| compound | symmetry | case | method | remark | result |
|---|---|---|---|---|---|
| amorphous indium-zinc oxide (1:3 In:Zn) | - | O atom (bonded to 4 Zn; 3.17 Å from the defect) at interstitial H (charge -1; as H on metal; nearest metals Zn at 1.7 Å, Zn at 1.8 Å, Zn at 2.4 Å, Zn at 3.0 Å and Zn at 3.3 Å) | r2SCAN meta-GGA | such values missed their lab check; a learned potential made the glass; it may ionize in a larger cell; usually not the lowest form at this charge; the sign means little, as η is near 1 | quadrupole coupling C_Q of ¹⁷O -2.18 MHz; field-gradient asymmetry η 0.91 |
| 4H-SiC | P6$_{3}$mc | Mg-C pair ($\mathrm{Mg_{Si}}$–$\mathrm{C_{i}}$), 4H polytype, charge +1, Cs symmetry, local vibrational mode: the 6th highest of 8, mostly of atoms other than the defect's C and Mg, in a phonon gap | r2SCAN meta-GGA | its lab check passed, but had no case like this | harmonic wavenumber 688 cm-1; harmonic wavenumber (¹³C in place of ¹²C at a C 1.52 Å from the defect's C) 670 cm-1 |
| vacancy-compensated Al-doped zinc-blende Zn$_{0.67}$Mg$_{0.33}$O (Al on 12.5% and vacancies on 6.25% of cation sites) | - | 0 GPa, Zn$_{23}$Mg$_{16}$Al$_{6}$O$_{48}$ quasirandom supercell, single configuration | r2SCAN meta-GGA | not checked against measurements | lattice constant a 4.524 Å |
| wet-etch step in which HF in water breaks the In-As bond of the InAs cluster model InCl$_{2}$(H$_{2}$O)-AsH$_{2}$ | - | alternative path (not the lowest found) with the incoming ligand adding to the metal first, 3 extra explicit waters, 1 M etchant | PBE0-D3(BJ)/SMD//B3LYP-D4 | this method missed its lab check; the vibrations don't confirm a saddle; the metal has fewer neighbors than in many solids, so may react far more easily than its film; the metal may hold too few waters; ωB97M-V's barriers on metals are below measured ones | Gibbs energy barrier at 25 °C (largest rise from the reactants or any minimum reached first) 69.9 kJ/mol |
| reaction Ir(MeCp)(cod)* → Ir(cyclo[C(CH2)CHCHCHCH])(cod)* + H* on Ir(111) precovered with 5.0 O per nm² | - | 1.61 nm² cell, cod: 1,5-cyclooctadiene | RPBE//rev-vdW-DF2 | any barrier to entering the layer is left out | energy of the transition state relative to the gas-phase reactant 1.16 eV |
| hydroxylated α-Al2O3(0001), with 15.3 bridging OH per nm² | - | surface O atom (bonded to 2 Al, and to Al of the adsorbate; accepting an H bond from O; level with the adsorbate-free surface's top heavy atom) beside the adsorbed product of the step O-AlMe(OiPr)* + O3 → O-AlMe(OCMe2-OOOH)* (earlier: AlMe2(OiPr) monomer binds at O-H and loses Me as CH4), coverage 0.73 per nm² | r2SCAN on r2SCAN+rVV10 geometries | the product may have lower forms | Bader charge of O (ground state) -1.64 e; Bader charge of O (with the core hole, counting its charge) -0.93 e |
| gas-phase dissociation SnH3(NEt2) → SnH2(NEt2) + H | - | - | CCSD(T)//ωB97X-D3(BJ) | not checked against measurements | bond dissociation energy at 0 K 3.04 eV |
| gas-phase dissociative electron attachment e⁻ + CoCp(CO)(CNMe) → CoCp(CO) + CNMe⁻ (as loosely held pieces) | - | CNMe: methyl isocyanide | PBE0-D3(BJ)//ωB97X-D3(BJ) | not checked against measurements; the double hybrid and the other functionals disagree | thermochemical threshold energy at 0 K 1.67 eV |